Simulation summary

| Crystal | Space group | Method | Incompressibility [GPa] |
|---|---|---|---|
| Al2C2TaTi3 | P3m1 | r2SCAN+rVV10 | 165 |